Computed values

| formula | symmetry | case | functional | result | experimental value |
|---|---|---|---|---|---|
| Ba2ZnAs2 | Ibam | - | an independent-particle absorption spectrum (r2SCAN, shifted to HSE06's gap) | computed blueshift of the optical absorption onset from the electronic band gap 0.23 eV; birefringence at 589 nm 0.321; refractive index n (λ = 589 nm) 3.71 | - |
| orthorhombic NbLiCs₂Te₄ | Fddd | - | an independent-particle absorption spectrum (r2SCAN+rVV10, shifted to HSE06's gap) | computed blueshift of the optical absorption onset from the electronic band gap 0.17 eV; birefringence at 589 nm 0.453; refractive index n (λ = 589 nm) 2.91 | - |
| CuAlTe2 | I-42d | - | an independent-particle absorption spectrum (r2SCAN+rVV10, shifted to HSE06's gap) | computed blueshift of the optical absorption onset from the electronic band gap 0.10 eV; birefringence at 589 nm 0.002; refractive index n (λ = 589 nm) 3.18 | refractive index = 3.3 (chalcopyrite) |
| cubic NiMg₃O₄ | Pm3̄m | gap: G0W0, wavelength: 248, thickness: 500 | an independent-particle absorption spectrum (r2SCAN, shifted to G0W0's gap) | computed blueshift of the optical absorption onset from the electronic band gap 0.29 eV; refractive index n (λ = 248 nm) 3.07; birefringence at 248 nm 0.000 | - |
| orthorhombic Sb₂Se₃ | Pnma | - | an independent-particle absorption spectrum (r2SCAN, shifted to HSE06's gap) | computed blueshift of the optical absorption onset from the electronic band gap 0.06 eV; birefringence at 589 nm 1.869; refractive index n (λ = 589 nm) 5.44 | refractive index = 4.939 (at 800 nm, crystalline state, ellipsometry) |
| w-AlN | - | - | an independent-particle absorption spectrum (r2SCAN, shifted to HSE06's gap) | computed blueshift of the optical absorption onset from the electronic band gap 0.07 eV; birefringence at 589 nm 0.040; refractive index n (λ = 589 nm) 2.02 | refractive index = 2.15 (wurtzite, 300 K, infrared) |
| monoclinic ScP₃O₉ | Cc | - | an independent-particle absorption spectrum (r2SCAN, shifted to HSE06's gap) | computed blueshift of the optical absorption onset from the electronic band gap 0.05 eV; birefringence at 589 nm 0.017; refractive index n (λ = 589 nm) 1.60 | - |
| orthorhombic perovskite GaYO₃ | - | gap: HSE06, wavelength: 589, thickness: 500 | an independent-particle absorption spectrum (r2SCAN, shifted to HSE06's gap) | computed blueshift of the optical absorption onset from the electronic band gap 0.05 eV; refractive index n (λ = 589 nm) 2.00; birefringence at 589 nm 0.031 | - |
| monoclinic Sb₂AsS₂ | C2/m | gap: HSE06, wavelength: 589, thickness: 500 | an independent-particle absorption spectrum (r2SCAN+rVV10, shifted to HSE06's gap) | computed blueshift of the optical absorption onset from the electronic band gap 0.26 eV; refractive index n (λ = 589 nm) 4.36; birefringence at 589 nm 1.149 | - |
| monoclinic Ga₂SrO₄ | P2₁/c | gap: HSE06, wavelength: 589, thickness: 500 | an independent-particle absorption spectrum (r2SCAN, shifted to HSE06's gap) | computed blueshift of the optical absorption onset from the electronic band gap 0.03 eV; refractive index n (λ = 589 nm) 1.76; birefringence at 589 nm 0.032 | - |
| tetragonal ordered CdTe₀.₂S₀.₈ | I4̄m2 | - | an independent-particle absorption spectrum (r2SCAN, shifted to HSE06's gap) | computed blueshift of the optical absorption onset from the electronic band gap 0.12 eV; birefringence at 589 nm 0.147; refractive index n (λ = 589 nm) 2.58 | - |
| monoclinic SbSe₂ | C2/m | gap: HSE06, wavelength: 589, thickness: 500 | an independent-particle absorption spectrum (r2SCAN, shifted to HSE06's gap) | computed blueshift of the optical absorption onset from the electronic band gap 0.18 eV; refractive index n (λ = 589 nm) 4.65; birefringence at 589 nm 1.597 | - |